DFT results

DFT (PBEsol) run on BaSn₃Zn₂ (space group P6/mmm) finished: formation energy per atom = -0.26 eV per atom
rev-vdW-DF2 run on C₄Si₂TaW (space group P3m1) (remark: doubtful: it includes the strain energy of another functional's geometry) finished: formation energy per atom = 0.10 eV per atom
HSE06 hybrid DFT run on Au₈BaLa₂Sr (space group Immm) finished: formation energy per atom = -0.76 eV per atom
PET-OMat-S (machine-learned potential) run on InN₄Sc₂Y (space group Cm) finished: formation energy per atom = -1.33 eV per atom
PET-OMat-S (machine-learned potential) run on trirubidium phosphide (Rb₃P) (space group P6/mmm) finished: formation energy per atom = -0.11 eV per atom
AM05 run on Al₃Au₂Sr (space group P6/mmm) finished: formation energy per atom = -0.53 eV per atom
LAK run on α-Ta2C (space group P-3m1) (remark: doubtful: it includes the strain energy of another functional's geometry) finished: formation energy per atom = -0.72 eV per atom; vs experimental value: formation enthalpy -47.2 kcal/mol, or -0.682 eV/atom (298 K)
DFT (PBEsol) run on CoHfNiTi (space group Amm2) finished: formation energy per atom = -0.40 eV per atom
PET-OMat-S (machine-learned potential) run on Al₄Fe₅Si (space group P4/mmm) finished: formation energy per atom = -0.38 eV per atom
MS-B86bl run on F₆MnW (space group R-3) (remark: doubtful: it includes the strain energy of another functional's geometry) finished: formation energy per atom = -2.20 eV per atom
OFR2 run on SrNiSnN (space group P4/nmm) (remark: doubtful: it includes the strain energy of another functional's geometry) finished: formation energy per atom = -0.49 eV per atom
MACE-MPA-0 (machine-learned potential) run on Ag₂Al₂O₃S (space group Pc) finished: formation energy per atom = -1.72 eV per atom
DFT (PBEsol) run on CsGeH₃ (space group R3m) finished: formation energy per atom = -0.18 eV per atom
DFT (PBEsol) run on STeZn₂ (space group P-4m2) finished: formation energy per atom = -0.55 eV per atom
r2SCAN meta-GGA run on AgCdScY (space group P4mm) finished: formation energy per atom = -0.34 eV per atom
HSE06 hybrid DFT run on BeHg4SSe4 (space group R3m) finished: formation energy per atom = -0.35 eV per atom
OFR2 run on NiPtTe₄ (space group P2/m) (remark: doubtful: it includes the strain energy of another functional's geometry) finished: formation energy per atom = -0.33 eV per atom
r2SCAN meta-GGA run on Al₂IrPt (space group Pmmm) finished: formation energy per atom = -1.01 eV per atom
revTPSS run on KRbSb₂Zn₂ (space group P-3m1) finished: formation energy per atom = -0.34 eV per atom
r2SCAN meta-GGA run on LiNaSO4 (space group I-4) finished: formation energy per atom = -1.99 eV per atom
r2SCAN meta-GGA run on CaNiSi₃ (space group I4mm) finished: formation energy per atom = -0.49 eV per atom
DFT (PBEsol) run on HInOSe (space group P2₁/m) finished: formation energy per atom = -0.96 eV per atom
r2SCAN+rVV10 run on CaCl₄In₂ (space group C2/m) finished: formation energy per atom = -1.75 eV per atom
r2SCAN+D4 run on AlGaInSb₃ (space group Pmm2) (remark: doubtful: it includes the strain energy of another functional's geometry) finished: formation energy per atom = -0.21 eV per atom